Computed values

According to DD-PBE0, interstitial O in amorphous Ga2O3 (at a site where it rests at charge 0 as a peroxide ion, with O bonded to Ga at 1.97 Å, Ga at 1.98 Å, and O bonded to Ga at 1.94 Å, Ga at 1.95 Å) (remark: a learned potential made the glass; not checked against measurements, and a related check on crystals missed; one site in one model) has a (0/-2) transition level below the conduction band of 2.08 eV and a (0/-2) transition level above the valence band of 2.80 eV.
According to ωB97M-V//ωB97X-D3(BJ), gaseous Co(SiH3)(CO)3 (name: tricarbonyl(silyl)cobalt) has a cobalt 3d content of the orbital vacated by vertical electron removal of 71 %, a carbon 2p content of the orbital vacated by vertical electron removal of 10 %, an oxygen 2p content of the orbital vacated by vertical electron removal of 8 % and a root-mean-square radius of the orbital emptied on vertical ionisation of 1.4 Å.